{"compound": "MoPd9Ag2", "space_group": "P4/mmm", "system": "neutral Pd vacancy (site 1 of 4), 24-atom cell", "method": "BEEF-vdW", "DOS near E_F (about ±0.4 eV) [states/eV per atom]": 0.981}
{"compound": "MnFe2Pt2Ni5", "space_group": "P4/mmm", "method": "HSE06 hybrid DFT", "remark": "doubtful: it relaxed to a cell whose proportions differ from the given one's by over 8%", "DOS near E_F (about ±0.4 eV) [states/eV per atom]": 0.379, "spin polarization near E_F [%]": -42.43, "maximum local spin moment [Bohr magnetons]": 4.077}
{"compound": "A15 Nb3Pt", "space_group": "Pm-3n", "system": "point defect Zn_Pt, 1 out of 8", "method": "r2SCAN meta-GGA", "DOS near E_F (about ±0.4 eV) [states/eV per atom]": 0.960}
{"compound": "Ge7C", "space_group": "Pm", "system": "P substituting for Ge (site 3 of 7), 1 in 28", "method": "HSE12s", "DOS near E_F (about ±0.4 eV) [states/eV per atom]": 0.096}
{"compound": "RuRhAlSi", "space_group": "F-43m", "system": "neutral point defect V_Al, 32 atoms per supercell", "method": "AM05", "DOS near E_F (about ±0.4 eV) [states/eV per atom]": 0.175}
{"compound": "Ta5MoSi8", "space_group": "Amm2", "method": "r2SCAN meta-GGA", "DOS near E_F (about ±0.4 eV) [states/eV per atom]": 0.403, "excess enthalpy over a mechanical mixture of I4/mmm Mo3Si4 and I4/mmm Ta3Si4 [meV atom⁻¹]": 3.079}
{"compound": "AlB2-type YB2", "space_group": "P6/mmm", "system": "O substituting for B, 1 in 16", "method": "DFT-LDA", "DOS near E_F (about ±0.4 eV) [states/eV per atom]": 0.284}
{"compound": "Ti2V2AlN3", "space_group": "P63/mmc", "system": "O substituting for N (next to 6 Ti), 5.56% O", "method": "GGA-PBEsol", "DOS near E_F (about ±0.4 eV) [states/eV per atom]": 0.528}
{"compound": "CuO", "space_group": "P42/mmc", "system": "Ge substituting for O, 25% Ge", "method": "HISS", "DOS near E_F (about ±0.4 eV) [states/eV per atom]": 0.004}
{"compound": "CrMn2Co", "space_group": "P4/mmm", "system": "neutral Cr-on-Co antisite, 32-atom cell", "method": "r2SCAN meta-GGA", "remark": "doubtful", "DOS near E_F (about ±0.4 eV) [states/eV per atom]": 0.359, "spin polarization near E_F [%]": 66.13, "total magnetic moment per cell [Bohr magnetons]": 43.05, "maximum local spin moment [Bohr magnetons]": 3.386}
{"compound": "SrCa11", "space_group": "P4/mmm", "method": "GGA-PBEsol", "DOS near E_F (about ±0.4 eV) [states/eV per atom]": 1.192}
{"compound": "MgLa2CBi", "space_group": "P4/mmm", "system": "neutral point defect V_Mg, 40 atoms per supercell", "method": "AM05", "remark": "doubtful", "DOS near E_F (about ±0.4 eV) [states/eV per atom]": 0.417}
{"compound": "Pt4S3Te5", "space_group": "P3m1", "method": "optB88-vdW", "DOS near E_F (about ±0.4 eV) [states/eV per atom]": 0.359}
{"compound": "SRO", "space_group": "I4/mcm", "system": "point defect Si_Ru, 1 out of 8", "method": "GGA-PBEsol", "DOS near E_F (about ±0.4 eV) [states/eV per atom]": 0.512, "spin polarization near E_F [%]": -11.34, "total magnetic moment per cell [Bohr magnetons]": 10.28, "maximum local spin moment [Bohr magnetons]": 1.072}
{"compound": "SrZnBi2", "space_group": "I4/mmm", "system": "neutral point defect C_i, 32 atoms per supercell", "method": "EV93", "DOS near E_F (about ±0.4 eV) [states/eV per atom]": 0.267}
{"compound": "PbMn2O6", "space_group": "P-31m", "system": "Al substituting for Mn, 1 in 6", "method": "r2SCAN meta-GGA", "remark": "not the ground state", "DOS near E_F (about ±0.4 eV) [states/eV per atom]": 0.275, "spin polarization near E_F [%]": 91.30, "total magnetic moment per cell [Bohr magnetons]": 14, "maximum local spin moment [Bohr magnetons]": 2.732}
{"compound": "SrNi2Si", "space_group": "Pmmn", "method": "r2SCAN meta-GGA", "DOS near E_F (about ±0.4 eV) [states/eV per atom]": 0.446}
{"compound": "In5Te6", "space_group": "C2/m", "system": "neutral point defect V_Te (site 1 of 2), 33 atoms per supercell", "method": "HSE06 hybrid DFT", "DOS near E_F (about ±0.4 eV) [states/eV per atom]": 0.300}
{"compound": "rock-salt hafnium monocarbide", "system": "point defect Ir_Hf, 1 out of 16", "method": "r2SCAN meta-GGA", "DOS near E_F (about ±0.4 eV) [states/eV per atom]": 0.232}
{"compound": "delta-Sb2Te", "system": "point defect Ag_Sb (site 3 of 3), doped with 16.7% silver", "method": "HSE06 hybrid DFT", "DOS near E_F (about ±0.4 eV) [states/eV per atom]": 0.435}
{"compound": "beta-niobium subcarbide", "system": "point defect Si_Nb, 1 out of 18", "method": "HSE06 hybrid DFT", "DOS near E_F (about ±0.4 eV) [states/eV per atom]": 0.324}
{"compound": "MgCuSi", "space_group": "P31m", "method": "GGA-PBEsol", "DOS near E_F (about ±0.4 eV) [states/eV per atom]": 0.381}
{"compound": "Zr7C3N4", "space_group": "Cm", "method": "WC", "DOS near E_F (about ±0.4 eV) [states/eV per atom]": 0.242}
{"compound": "IrCo6Ni5", "space_group": "Cmmm", "system": "neutral point defect V_Co (next to 4 Co, 1 Ir and 7 Ni), 36 atoms per supercell", "method": "HSE12s", "remark": "doubtful: the cells may be in different spin or electronic states, so their differences needn't come from the stated change", "DOS near E_F (about ±0.4 eV) [states/eV per atom]": 0.215, "spin polarization near E_F [%]": -12.57, "total magnetic moment per cell [Bohr magnetons]": 53.47, "maximum local spin moment [Bohr magnetons]": 2.458}
{"compound": "Ca2Pd3Si", "space_group": "R-3m", "system": "point defect Ge_Si, 1 out of 4", "method": "MS-PBEl", "DOS near E_F (about ±0.4 eV) [states/eV per atom]": 0.350}
{"compound": "Sn4Ge3", "space_group": "P1", "system": "neutral point defect Li_i, 28 atoms per supercell", "method": "rev-vdW-DF2", "DOS near E_F (about ±0.4 eV) [states/eV per atom]": 0.152}
{"compound": "Sn2Pt3S3Se7", "space_group": "P3m1", "system": "neutral Pt vacancy (site 1 of 3), 45-atom cell", "method": "optB88-vdW", "DOS near E_F (about ±0.4 eV) [states/eV per atom]": 0.291}
{"compound": "CaBi2RuO6", "space_group": "R3", "system": "point defect Pb_Bi (site 1 of 2), 1 out of 6", "method": "TASK", "DOS near E_F (about ±0.4 eV) [states/eV per atom]": 0.236, "spin polarization near E_F [%]": -99.85, "total magnetic moment per cell [Bohr magnetons]": 7, "maximum local spin moment [Bohr magnetons]": 1.919}
{"compound": "Ba2PdAg3Sb4", "space_group": "P-4m2", "system": "point defect Cd_Ag (4-fold site), 1 out of 12", "method": "rev-vdW-DF2", "DOS near E_F (about ±0.4 eV) [states/eV per atom]": 0.402}
{"compound": "SnGe4C", "space_group": "I-4m2", "system": "P substituting for Ge (next to 2 Ge and 2 Sn), 1 in 20", "method": "r2SCAN+D3(BJ)", "DOS near E_F (about ±0.4 eV) [states/eV per atom]": 0.155}
{"compound": "Pt11In5", "space_group": "P2/m", "method": "WC", "DOS near E_F (about ±0.4 eV) [states/eV per atom]": 0.443}
{"compound": "La4P3F", "space_group": "Cmmm", "system": "point defect B_P (site 1 of 2), 1 out of 12", "method": "HSE06 hybrid DFT", "DOS near E_F (about ±0.4 eV) [states/eV per atom]": 0.312}